r2SCAN ΔSCF on r2SCAN+rVV10 geometries predicts that a surface Hf atom (bonded to 5 O, and to F of the adsorbate; 1.0 Å below the adsorbate-free surface's top heavy atom) beside the adsorbed product of the step WF5* → WF4* + F* (earlier: WF6 dissociates at its bond to F) on HfO2(-111) (monoclinic, clean surface) (coverage 0.76 per nm²) (remark: its lab check passed, but had no case like this; its calibration, in a metal, may not carry over; the product may have lower forms; less sure for a transition metal in a compound) has a BE(Hf 4f7/2) relative to E_vac of the surface prior to adsorption (single-line experimental calibration) of 22.02 eV.